Computed values

* Ru (space group P63/mmc, #194), adsorbed S* on the (0001) facet, unreconstructed, with the B step (close-packed, with a triangular microfacet), on the vicinal (01-19) surface with terraces 10.5 Å wide on average, between A and B steps in turn, one S per 8.1 Å of step, with S at the step, in an hcp hollow, bonded to 1 Ru of the step's edge and 2 Ru of the terrace: DFT (PBEsol) (remark: not checked against measurements; on a coarse k-mesh; may be a saddle) E − E(most stable step site) 0.26 eV